Simulation summary

rock salt MgO, vacancy–vacancy defect pair (v_{Mg}–v_{O}), charge 0, atom: Mg with 5 O at 1.96 to 2.06 Å, 2.3 Å from the defect / PBEsol ΔSCF on r2SCAN geometries (remark: such values missed their lab check, which had only other elements; the frozen core may make Mg's shifts 10 to 20% too large) / binding-energy shift of the Mg 2p photoemission peak from its position in the defect-free material: 0.44 eV